## CsFe3V2O10 (R3)
r2SCAN+U results
volume: 16 Å³ per atom

## NaGaSn7 (P-43m)
HSE06 with spin-orbit coupling results
band gap by HSE06 with spin-orbit coupling: 0.00 eV
inversion energy by HSE06 (negative if inverted): -0.54 eV

## Ag2CrSi (F-43m)
r2SCAN meta-GGA results
volume: 16 Å³ per atom

## Ba3Zr2S7 (P42/mnm)
r2SCAN meta-GGA results
electronic permittivity by r2SCAN: 6.94